First-principles data

- AgKRbSb [Ama2]: WC (remark: doubtful: it includes the strain energy of another functional's geometry) energy of mixing from Rb2AgSb and K2AgSb in the Cmcm structure 4.124 meV/atom